At the HISS level, the (0 1 0) surface plane of Al1 In2 N1 P2 in Imm2, No. 44 (film thickness 7.9 Å) shows a computed smallest direct gap of 1.174 eV.
According to r2SCAN+D3(BJ)-ATM, the (100) surface of K2CdGeO4 in I-4 (5.9 Å film) has a computed smallest direct gap of 2.714 eV.